DFT results

At the rVV10 level, FeCoPd6 (P4/mmm) shows a bulk modulus of 164 GPa.
According to SevenNet-0 (machine-learned potential), Ni4Sn3Bi (Cm) has a bulk modulus of 101 GPa.
At the DFT-PBEsol level, ZnAl2B6 (P6/mmm) shows a bulk modulus of 191 GPa.
At the MACE-MPA-0 (machine-learned potential) level, ordered TaCoGe0.5Si0.5 (Pmc21) shows a bulk modulus of 256 GPa.
According to MACE-MPA-0 (machine-learned potential), Nb4Ta3Mo2 (P-3m1) (lattice parameters set to Nb4W3Mo2 values) has a bulk modulus of 264 GPa.
According to rVV10, C10H8Br2I2Sb2Pt (P-1) has a bulk modulus of 21 GPa.
At the r2SCAN+D3(BJ) level, C8H6S2 (P21/c) shows a bulk modulus of 11 GPa.
At the PET-OMat-S (machine-learned potential) level, ZrCr2AlC2 (P63/mmc) (lattice parameters set to TiCr2AlC2 values) shows a bulk modulus of 230 GPa.
According to rigid-ion Morse (force field), Ca3GeO5 (I4/mcm) has a bulk modulus of 85 GPa.
At the SevenNet-l3i5 (machine-learned potential) level, BaAl2B2O7 (Cmcm) shows a bulk modulus of 82 GPa.
At the PET-OMat-S (machine-learned potential) level, Y2IrCo3 (R-3m) shows a bulk modulus of 112 GPa.
According to DFT-PBEsol, Na2SiSe3 (Cmc21) has a bulk modulus of 25 GPa.
At the MACE-MPA-0 (machine-learned potential) level, MgTaRu2 (Fm-3m) shows a bulk modulus of 215 GPa.
According to SevenNet-l3i5 (machine-learned potential), Mg3WPd12 (P4/mmm) has a bulk modulus of 144 GPa.
According to rVV10, Y2OS2 (P4/nmm) has a bulk modulus of 78 GPa.
At the DFT-HSE06 level, Zr3GeP (Cmcm) shows a bulk modulus of 129 GPa.